Compound  System  Method  Remark  Energy difference ΔE with respect to F at the surface adsorption site [eV]
subsurface interstitial F under the Al/Co-terminated CoAl(110) surface  the most weakly bound atom of an adsorbed layer of 4.4 F atoms/nm² (3 per cell), with the others left on the surface, most stable site 2.15 to 4.3 Å deep  r2SCAN+rVV10 on rescaled rev-vdW-DF2 geometries  the same calculation in rev-vdW-DF2 missed its lab check on pure metals; the slab may have a lower magnetic state; metastable, as a structure with a displaced host atom lies over 1 eV lower  4.96
subsurface interstitial F under the Cu(100) surface  1.7 F atoms/nm², most stable site 2.15 to 4.3 Å deep  RPBE on rescaled rev-vdW-DF2 geometries  the same calculation in rev-vdW-DF2 missed its lab check on pure metals; reference state: has an imaginary mode, so a lower structure may lie near  3.05
subsurface fluorine occupying an interstitial position in Si-terminated PtSi(011)  axes b < a < c, the most weakly bound atom of an adsorbed layer of 10.1 F atoms/nm² (8 per cell), with the others left on the surface, most stable site 2.37 to 4.73 Å deep  RPBE on rescaled rev-vdW-DF2 geometries  the same calculation in rev-vdW-DF2 missed its lab check on pure metals; the layer reconstructs the surface, and other reconstructions may be lower; metastable, as a structure with a displaced host atom lies lower; reference state: metastable, as a structure with a displaced host atom lies lower  3.87